Calculated properties

r2SCAN+U predicts that monoclinic CrAuF5 in C2/c has a maximum local magnetic moment of 2.35 Bohr magnetons, a saturation magnetisation μ_0M_s of 0.00 T and an energy gain of the FM state over the most stable alternative spin configuration of -34 meV per magnetic atom.

r2SCAN+U predicts that Al2VF9 in P-3m1 (remark: the magnetic order is undecided) has a maximum local magnetic moment of 1.54 Bohr magnetons, a saturation magnetisation μ_0M_s of 0.15 T and an energy gain of the FM state over the most stable alternative spin configuration of 0.0 meV per magnetic atom.

r2SCAN predicts that triclinic ReTiCa2O6 in P-1 has a maximum local magnetic moment of 0.89 Bohr magnetons, a saturation magnetisation μ_0M_s of 0.00 T and an energy gain of the FM state over the most stable alternative spin configuration of -121 meV per magnetic atom.

PBE gives CrRh6SnC in F-43m a maximum local magnetic moment of 2.92 Bohr magnetons, a saturation magnetisation μ_0M_s of 0.21 T, an absolute value of the spin polarization at E_F of 27 % and an energy gain of the FM state over the most stable alternative spin configuration of 147 meV per magnetic atom.

r2SCAN+U gives rhombohedral FeLi2SbO6 in R3 (remark: the magnetic order is undecided) a maximum local magnetic moment of 2.70 Bohr magnetons, a saturation magnetisation μ_0M_s of 0.34 T and an energy gain of the FM state over the most stable alternative spin configuration of 0.0 meV per magnetic atom.

r2SCAN predicts that orthorhombic uranous oxide in Pnma has a maximum local magnetic moment of 1.63 Bohr magnetons, a saturation magnetisation μ_0M_s of 0.60 T, an absolute value of the spin polarization at E_F of 100 % and an energy gain of the FM state over the most stable alternative spin configuration of 14 meV per magnetic atom. In experiments on UO2 (fluorite, Fm-3m), the ordered moment is 1.78 μB (single crystal, for U, 5 K, neutron diffraction).

r2SCAN+U predicts that monoclinic CrFeO3 in C2/m has a maximum local magnetic moment of 3.70 Bohr magnetons, a saturation magnetisation μ_0M_s of 0.00 T and an energy gain of the FM state over the most stable alternative spin configuration of -152 meV per magnetic atom.

PBE gives KSrUTe3 in C2/m a maximum local magnetic moment of 2.72 Bohr magnetons, a saturation magnetisation μ_0M_s of 0.16 T, an absolute value of the spin polarization at E_F of 100 % and an energy gain of the FM state over the most stable alternative spin configuration of 1 meV per magnetic atom.

PBEsol gives trigonal Ni2MnCaP2 in P-3m1 a maximum local magnetic moment of 3.03 Bohr magnetons, a saturation magnetisation μ_0M_s of 0.47 T, an absolute value of the spin polarization at E_F of 10 % and an energy gain of the FM state over the most stable alternative spin configuration of 7 meV per magnetic atom.

r2SCAN gives tetragonal Mn2SmBaO5 in P4/mmm (remark: 4f moments left out) a maximum local magnetic moment of 3.60 Bohr magnetons, a saturation magnetisation μ_0M_s of 0.00 T, an absolute value of the spin polarization at E_F of 0.0 % and an energy gain of the FM state over the most stable alternative spin configuration of -136 meV per magnetic atom.

r2SCAN gives rhombohedral MoCrGa2O6 in R3 a maximum local magnetic moment of 2.33 Bohr magnetons, a saturation magnetisation μ_0M_s of 0.00 T and an energy gain of the FM state over the most stable alternative spin configuration of -199 meV per magnetic atom.

r2SCAN+U predicts that monoclinic Mn3Li5O8 in P2/m (remark: the magnetic order is undecided) has a maximum local magnetic moment of 3.32 Bohr magnetons, a saturation magnetisation μ_0M_s of 0.86 T and an energy gain of the FM state over the most stable alternative spin configuration of 0.0 meV per magnetic atom.

r2SCAN gives tetragonal VNi2K2S4 in P42/mcm (remark: the magnetic order is undecided) a maximum local magnetic moment of 0.52 Bohr magnetons, a saturation magnetisation μ_0M_s of 0.06 T and an absolute value of the spin polarization at E_F of 99 %.

r2SCAN predicts that rhombohedral NiCo9 in R-3m has a maximum local magnetic moment of 1.96 Bohr magnetons, a saturation magnetisation μ_0M_s of 1.86 T, an absolute value of the spin polarization at E_F of 64 % and an energy gain of the FM state over the most stable alternative spin configuration of 64 meV per magnetic atom.

r2SCAN+rVV10 gives Rb9Cr2P4H5 in C2/m a maximum local magnetic moment of 1.79 Bohr magnetons and a saturation magnetisation μ_0M_s of 0.00 T.

r2SCAN+rVV10 predicts that rhombohedral europous carbonate in R3m has a maximum local magnetic moment of 6.77 Bohr magnetons, a saturation magnetisation μ_0M_s of 1.32 T and an energy gain of the FM state over the most stable alternative spin configuration of 4 meV per magnetic atom.